DFT results

1. Cu2AgNi (P4/mmm, No. 123): DFT (LDA) (remark: doubtful) average Fermi velocity 4.775 10⁵ m/s
2. TaHfN2 (P-6m2, No. 187): DFT-PBEsol (remark: doubtful) average Fermi velocity 4.967 10⁵ m/s
3. D022 vanadium trialuminide: DFT-PBE average Fermi velocity 2.124 10⁵ m/s
4. B2 PtAl: DFT-PBEsol (remark: doubtful) average Fermi velocity 10.08 10⁵ m/s
5. hexagonal close-packed rhenium, at 2.5 GPa: rev-vdW-DF2 (remark: doubtful) average Fermi velocity 5.084 10⁵ m/s
6. B2 MgPd: DFT-PBEsol (remark: doubtful) average Fermi velocity 6.106 10⁵ m/s
7. HfTiN2 (P-6m2): DFT (r2SCAN) (remark: doubtful) average Fermi velocity 4.085 10⁵ m/s
8. B2 ZnAu (Pm-3m, No. 221): DFT-PBEsol (remark: doubtful) average Fermi velocity 15.25 10⁵ m/s
9. hcp Sn (P63/mmc): DFT (r2SCAN) (remark: doubtful) average Fermi velocity 13.07 10⁵ m/s
10. α-Ti (P63/mmc), -3.6% biaxial strain in the (0001) plane: DFT (r2SCAN) (remark: doubtful) average Fermi velocity 2.858 10⁵ m/s
11. TaSbS2 (P-6m2, No. 187): DFT-PBEsol (remark: doubtful) average Fermi velocity 7.438 10⁵ m/s
12. ZrS (P4/nmm), +6.75% shear strain between [100] and [001]: DFT (LDA) (remark: doubtful) average Fermi velocity 5.059 10⁵ m/s
13. L12 trinickel silicide: DFT (r2SCAN) average Fermi velocity 1.731 10⁵ m/s
14. L12 Pd3Ti (Pm-3m, No. 221), uniaxial [001] strain of +0.8%: DFT (LDA) average Fermi velocity 2.589 10⁵ m/s, strain energy per atom 0.548 meV atom⁻¹, uniaxial tensile stress (negative in compression) 1.628 GPa
15. Mo2NbW (Fm-3m, No. 225), in the unit cell of TaNbMo2: DFT (r2SCAN) average Fermi velocity 7.120 10⁵ m/s, intraband plasma frequency ωp (isotropic average) 7.375 eV, ⟨ρλ⟩ (orientational average) 7.745 10⁻¹⁶ Ω m²
16. L1₂-ordered AgPt3: DFT-PBEsol average Fermi velocity 4.320 10⁵ m/s, intraband plasma frequency ωp (isotropic average) 6.571 eV, ⟨ρλ⟩ (orientational average) 6.831 10⁻¹⁶ Ω m²
17. Cu2NbTi (P-6m2, No. 187): r2SCAN+rVV10 (remark: doubtful) average Fermi velocity 2.724 10⁵ m/s
18. AlCu2Ag (P-6m2, No. 187), in the unit cell of AgCu2Sn: DFT-PBEsol (remark: doubtful) average Fermi velocity 9.329 10⁵ m/s
19. B2 CuPd, +2% strain along the [110] axis, no transverse cell relaxation: DFT-PBEsol average Fermi velocity 3.660 10⁵ m/s, intraband plasma frequency ωp (isotropic average) 5.871 eV, ⟨ρλ⟩ (orientational average) 8.813 10⁻¹⁶ Ω m², strain energy per atom 4.584 meV atom⁻¹, uniaxial tensile stress (negative in compression) 5.519 GPa
20. In3La (Pm-3m, No. 221): vdW-DF-C09 (remark: doubtful) average Fermi velocity 6.906 10⁵ m/s
21. AgAl3 (Pm-3m): rev-vdW-DF2 (remark: doubtful) average Fermi velocity 13.62 10⁵ m/s
22. L12 LaPd3 (Pm-3m): DFT-PBE (remark: doubtful) average Fermi velocity 7.524 10⁵ m/s
23. L12 ScPt3 (Pm-3m): optB88-vdW (remark: doubtful) average Fermi velocity 3.839 10⁵ m/s
24. AlCu2Ru (P-3m1, No. 164), in the unit cell of AgCu2Al: WC (remark: doubtful) average Fermi velocity 2.921 10⁵ m/s
25. CuCaSe2 (P4/mmm, No. 123): DFT-PBEsol average Fermi velocity 6.933 10⁵ m/s
26. L12 Cu3Pd, (001)-plane biaxial strain: +1.6%: WC (remark: doubtful) average Fermi velocity 7.010 10⁵ m/s
27. Cu3Pt (Pm-3m, No. 221): DFT (r2SCAN) (remark: doubtful) average Fermi velocity 5.777 10⁵ m/s
28. AuCu3-type In3Y (Pm-3m, No. 221), in the unit cell of YSn3: DFT-PBEsol average Fermi velocity 6.651 10⁵ m/s, G_Hill 24.22 GPa, modulus of elasticity (Hill average) 62.35 GPa, C11 79.96 GPa, C12 33.33 GPa, C44 24.84 GPa
29. vanadium monoselenide (P63/mmc, No. 194): DFT-PBEsol (remark: not the ground state; doubtful) average Fermi velocity 2.528 10⁵ m/s
30. α-tantalum hemicarbide, uniaxial [0001] strain of +1%: DFT-PBE (remark: doubtful) average Fermi velocity 4.008 10⁵ m/s
31. AlAg (P-3m1, No. 164): DFT (LDA) average Fermi velocity 8.525 10⁵ m/s
32. CsCl-type CaPd (Pm-3m, No. 221): DFT-PBEsol (remark: doubtful) average Fermi velocity 4.522 10⁵ m/s